kesterite Cu2ZnSnSe4 in I-4 by DFT-HSE06 -> electron complexity factor (HSE06) 0.9, minimum eigenvalue of the electron effective mass tensor at the HSE06 level 0.11 mₑ, HSE06 conduction-band effective mass in the heavy-mass direction 0.12 mₑ, HSE06 minimum direct CB1–CB2 splitting near the CBM 1.75 eV, assured electron complexity factor (HSE06) 0.9, assured HSE06 electron DOS effective mass 0.10 mₑ
Ag1 In1 S4 Si1 in I-4 by DFT-HSE06 -> electron complexity factor (HSE06) 1, minimum eigenvalue of the electron effective mass tensor at the HSE06 level 0.27 mₑ, HSE06 conduction-band effective mass in the heavy-mass direction 0.39 mₑ, HSE06 minimum direct CB1–CB2 splitting near the CBM 1.47 eV, assured electron complexity factor (HSE06) 1, assured HSE06 electron DOS effective mass 0.29 mₑ
TlAlTe2 in I4/mcm by DFT-HSE06 -> electron complexity factor (HSE06) 1, minimum eigenvalue of the electron effective mass tensor at the HSE06 level 0.43 mₑ, HSE06 conduction-band effective mass in the heavy-mass direction 0.43 mₑ, HSE06 minimum direct CB1–CB2 splitting near the CBM 1.78 eV, assured electron complexity factor (HSE06) 1, assured HSE06 electron DOS effective mass 0.42 mₑ
Ca3 Ge2 P4 in P2_1/c by DFT-HSE06 -> electron complexity factor (HSE06) 3.3, minimum eigenvalue of the electron effective mass tensor at the HSE06 level 0.34 mₑ, HSE06 conduction-band effective mass in the heavy-mass direction 1.52 mₑ, HSE06 minimum direct CB1–CB2 splitting near the CBM 0.00 eV, assured electron complexity factor (HSE06) 3.1, assured HSE06 electron DOS effective mass 0.96 mₑ
Bi3 O7 Sb1 in P-1 by DFT-HSE06 -> electron complexity factor (HSE06) 2, minimum eigenvalue of the electron effective mass tensor at the HSE06 level 0.73 mₑ, HSE06 conduction-band effective mass in the heavy-mass direction 1.88 mₑ, HSE06 minimum direct CB1–CB2 splitting near the CBM 0.20 eV, assured electron complexity factor (HSE06) 2, assured HSE06 electron DOS effective mass 1.58 mₑ
stannite Cu2ZnSiTe4 by DFT-HSE06 -> electron complexity factor (HSE06) 1.9, minimum eigenvalue of the electron effective mass tensor at the HSE06 level 0.24 mₑ, HSE06 conduction-band effective mass in the heavy-mass direction 0.28 mₑ, HSE06 minimum direct CB1–CB2 splitting near the CBM 0.76 eV, assured electron complexity factor (HSE06) 1.9, assured HSE06 electron DOS effective mass 0.38 mₑ
stannite Cu2CdSiTe4 in I-42m by DFT-HSE06 -> electron complexity factor (HSE06) 2.2, minimum eigenvalue of the electron effective mass tensor at the HSE06 level 0.23 mₑ, HSE06 conduction-band effective mass in the heavy-mass direction 0.28 mₑ, HSE06 minimum direct CB1–CB2 splitting near the CBM 0.77 eV, assured electron complexity factor (HSE06) 1, assured HSE06 electron DOS effective mass 0.15 mₑ
P2 Pt1 Si3 in P1 by DFT-HSE06 -> electron complexity factor (HSE06) 1.7, minimum eigenvalue of the electron effective mass tensor at the HSE06 level 0.14 mₑ, HSE06 conduction-band effective mass in the heavy-mass direction 1.62 mₑ, HSE06 minimum direct CB1–CB2 splitting near the CBM 0.72 eV, assured electron complexity factor (HSE06) 1.7, assured HSE06 electron DOS effective mass 0.37 mₑ
AgZn2GaSe4 in Cm by DFT-HSE06 -> electron complexity factor (HSE06) 0.9, minimum eigenvalue of the electron effective mass tensor at the HSE06 level 0.13 mₑ, HSE06 conduction-band effective mass in the heavy-mass direction 0.16 mₑ, HSE06 minimum direct CB1–CB2 splitting near the CBM 1.08 eV, assured electron complexity factor (HSE06) 0.9, assured HSE06 electron DOS effective mass 0.14 mₑ
Al1 Ge1 Re1 in I4mm by DFT-HSE06 -> electron complexity factor (HSE06) 2.1, minimum eigenvalue of the electron effective mass tensor at the HSE06 level 0.26 mₑ, HSE06 conduction-band effective mass in the heavy-mass direction 0.48 mₑ, HSE06 minimum direct CB1–CB2 splitting near the CBM 1.23 eV, assured electron complexity factor (HSE06) 2.1, assured HSE06 electron DOS effective mass 0.61 mₑ
chalcopyrite AgGaSe2 in I-42d by DFT-HSE06 -> electron complexity factor (HSE06) 0.9, minimum eigenvalue of the electron effective mass tensor at the HSE06 level 0.12 mₑ, HSE06 conduction-band effective mass in the heavy-mass direction 0.13 mₑ, HSE06 minimum direct CB1–CB2 splitting near the CBM 1.77 eV, assured electron complexity factor (HSE06) 0.9, assured HSE06 electron DOS effective mass 0.12 mₑ
pyrite-type SnN2 by DFT-HSE06 -> electron complexity factor (HSE06) 7.3, minimum eigenvalue of the electron effective mass tensor at the HSE06 level 0.69 mₑ, HSE06 conduction-band effective mass in the heavy-mass direction 0.69 mₑ, HSE06 minimum direct CB1–CB2 splitting near the CBM 1.67 eV, assured electron complexity factor (HSE06) 7.3, assured HSE06 electron DOS effective mass 2.57 mₑ
Zn2PN3 in Cmc21 by DFT-HSE06 -> electron complexity factor (HSE06) 1, minimum eigenvalue of the electron effective mass tensor at the HSE06 level 0.32 mₑ, HSE06 conduction-band effective mass in the heavy-mass direction 0.39 mₑ, HSE06 minimum direct CB1–CB2 splitting near the CBM 1.89 eV, assured electron complexity factor (HSE06) 1, assured HSE06 electron DOS effective mass 0.34 mₑ
RhSbS in P213 by DFT-HSE06 -> electron complexity factor (HSE06) 3, minimum eigenvalue of the electron effective mass tensor at the HSE06 level 2.16 mₑ, HSE06 conduction-band effective mass in the heavy-mass direction 2.16 mₑ, HSE06 minimum direct CB1–CB2 splitting near the CBM 0.00 eV, assured electron complexity factor (HSE06) 3, assured HSE06 electron DOS effective mass 4.50 mₑ
Cu3 S2 Se2 V1 in Cmm2 by DFT-HSE06 -> electron complexity factor (HSE06) 2, minimum eigenvalue of the electron effective mass tensor at the HSE06 level 2.09 mₑ, HSE06 conduction-band effective mass in the heavy-mass direction 2.34 mₑ, HSE06 minimum direct CB1–CB2 splitting near the CBM 0.16 eV, assured electron complexity factor (HSE06) 0.9, assured HSE06 electron DOS effective mass 2.04 mₑ
stannite Cu2BeSnS4 by DFT-HSE06 -> electron complexity factor (HSE06) 1, minimum eigenvalue of the electron effective mass tensor at the HSE06 level 0.23 mₑ, HSE06 conduction-band effective mass in the heavy-mass direction 0.43 mₑ, HSE06 minimum direct CB1–CB2 splitting near the CBM 1.3 eV, assured electron complexity factor (HSE06) 1, assured HSE06 electron DOS effective mass 0.26 mₑ